Computed values

With DFT-PBEsol, we obtain for a neutral phosphorus vacancy (site 2 of 3) in Ga₈P₆AsSb in #38 (vs. pure elements, 32 atoms/cell) a ΔEf of 3.5 eV.